DFT results

Calculations on Pd3Si (#12) with GGA-PBEsol yield a transverse sound velocity vt of the polycrystalline aggregate of 2.391 km/s and a Debye temperature (elastic) of 331.9 K.